DFT results

- gas-phase dissociation GaMe2Br⁺ → GaMe2⁺ + Br: ωB97M-V//ωB97X-D3(BJ) (remark: not checked against measurements) dissociation energy at 0 K 0.62 eV
- unimolecular decomposition GeH3(CF3)⁻ → H⁻ + GeH2(CF3) in vacuum: ωB97M-V//ωB97X-D3(BJ) (remark: not checked against measurements; the ion is at best metastable) dissociation energy at 0 K 2.49 eV
- gas-phase dissociation WOF4(OMe2)⁺ (in loosely held pieces) → WF4(OMe2)⁺ + O: ωB97M-V//ωB97X-D3(BJ) (remark: not checked against measurements) dissociation energy at 0 K 4.00 eV
- the gas-phase dissociation GeCl3⁺ → GeCl2 + Cl⁺: ωB97M-V//ωB97X-D3(BJ) (remark: not checked against measurements) dissociation energy at 0 K 6.38 eV
- the gas-phase dissociation Hmmp⁺ → (CH3)2COH + CH2OMe⁺, parent molecule: 1-methoxy-2-methyl-2-propanol: ωB97M-V//ωB97X-D3(BJ) (remark: not checked against measurements) dissociation energy at 0 K 1.73 eV
- gas-phase dissociation InBr3(SMe2)⁺ (in loosely held pieces) → InBr2(SMe2) + Br⁺: ωB97M-V//ωB97X-D3(BJ) (remark: not checked against measurements; DFT may falsely share the charge between the ion's pieces) dissociation energy at 0 K 6.01 eV
- fragmentation pathway [GaCl(OH2)]⁺ → Ga(OH2) + [Cl]⁺ (gas phase): ωB97M-V//ωB97X-D3(BJ) (remark: not checked against measurements) dissociation energy at 0 K 9.19 eV
- gas-phase dissociation GaHEt2⁺ → GaEt2⁺ + H: ωB97M-V//ωB97X-D3(BJ) (remark: not checked against measurements) dissociation energy at 0 K 0.85 eV
- the gas-phase dissociation HfS⁺ → Hf + S⁺: ωB97M-V//ωB97X-D3(BJ) (remark: not checked against measurements; includes a large, rough spin-orbit shift; an atom's spin-orbit lowering may be too small) dissociation energy at 0 K 8.53 eV
- gas-phase dissociation Rh(Me-amd)(CO)⁺ → Rh(CO) + Me-amd⁺ (rearranged), Me-amd: N,N'-dimethylacetamidinato: ωB97M-V//ωB97X-D3(BJ) (remark: not checked against measurements) dissociation energy at 0 K 4.37 eV
- gas-phase dissociation MoCp2H⁻ → MoCp2 + H⁻: ωB97M-V//ωB97X-D3(BJ) (remark: not checked against measurements) dissociation energy at 0 K 2.44 eV
- dissociation of SiHFBr⁻ into SiFBr⁻ and H in the gas phase: ωB97M-V//ωB97X-D3(BJ) (remark: not checked against measurements) dissociation energy at 0 K 3.20 eV
- the gas-phase dissociation SiMe2(OSiMe3)2⁺ → (CH3)3SiOSi(CH3)2OSi(CH2)(CH3)2⁺ (rearranged) + H, parent molecule: octamethyltrisiloxane: ωB97M-V//ωB97X-D3(BJ) (remark: not checked against measurements) dissociation energy at 0 K 1.13 eV
- Mo(CO)4(PH3)⁻(g) → Mo(CO)3(PH3)⁻(g) + CO(g): ωB97M-V//ωB97X-D3(BJ) (remark: not checked against measurements) dissociation energy at 0 K 1.89 eV
- dissociation of CrO⁻ into Cr and O⁻ in the gas phase: ωB97M-V//ωB97X-D3(BJ) (remark: not checked against measurements; unsure, as CCSD(T) disagrees; a ground state's spin is unsure) dissociation energy at 0 K 3.91 eV
- fragmentation pathway [WFCl4]⁺ → WFCl3 + [Cl]⁺ (gas phase): ωB97M-V//ωB97X-D3(BJ) (remark: not checked against measurements) dissociation energy at 0 K 7.11 eV
- the gas-phase dissociation CHFBrI⁺ (rearranged) → CHFBr + I⁺: ωB97M-V//ωB97X-D3(BJ) (remark: not checked against measurements) dissociation energy at 0 K 2.68 eV
- the gas-phase dissociation InMe(nBu)⁻ → In(nBu) + CH3⁻: ωB97M-V//ωB97X-D3(BJ) (remark: not checked against measurements) dissociation energy at 0 K 2.40 eV
- gas-phase dissociation ZrCp2⁺ → ZrCp + Cp⁺: ωB97M-V//ωB97X-D3(BJ) (remark: not checked against measurements; a ground state's spin is unsure) dissociation energy at 0 K 8.04 eV
- gas-phase dissociation SnH2Et⁺ → SnHEt⁺ + H: ωB97M-V//ωB97X-D3(BJ) (remark: not checked against measurements) dissociation energy at 0 K 2.90 eV
- the gas-phase dissociation Cu(acac)(C2H4)⁺ → Cu(acac) + C2H4⁺, acac: acetylacetonato: ωB97M-V//ωB97X-D3(BJ) (remark: not checked against measurements) dissociation energy at 0 K 4.04 eV
- gas-phase dissociation TeCl(OiPr)⁻ → TeCl⁻ + OiPr: ωB97M-V//ωB97X-D3(BJ) (remark: not checked against measurements) dissociation energy at 0 K 1.91 eV
- gas-phase elimination of atomic fluorine from C2F5⁺ yielding CF3CF⁺, parent molecule: pentafluoroethyl radical: ωB97M-V//ωB97X-D3(BJ) (remark: not checked against measurements) dissociation energy at 0 K 5.95 eV
- the gas-phase dissociation RuCp(SiH3)(CO)⁺ → RuCp(CO)⁺ + SiH3: ωB97M-V//ωB97X-D3(BJ) (remark: not checked against measurements) dissociation energy at 0 K 2.67 eV